First-principles data

| Formula | Symmetry | System | Theory | Remark | Result |
|---|---|---|---|---|---|
| Hf5In | P-62m | (10-10) surface, 9.4 Å film | HSE | doubtful: it includes the strain energy of another functional's geometry | surface energy σ 2.23 J/m2 |
| Hf1 Se1 Te1 | No. 11 | two-dimensional (2D) nanosheet, number of layers: 1 | r²SCAN+D3(BJ) | - | nearest-neighbor distance averaged over all atoms 2.731 Å; geometric thickness (center to center of the outermost atoms) 3.575 Å; a-axis length 3.876 Å; length of lattice vector b 6.685 Å |
| As2 B1 In3 Sb2 | No. 1 | Ge$_\text{In}$ center (site 1 of 3), substituted fraction x = 1/12 | r²SCAN | doubtful | substitution energy E$_{sub}$ 1.33 eV |
| Ga2 Gd1 | No. 191 | (10$\bar{1}$1) slab, thickness t = 10.8 Å | r²SCAN | - | surface energy σ 1.11 J/m2 |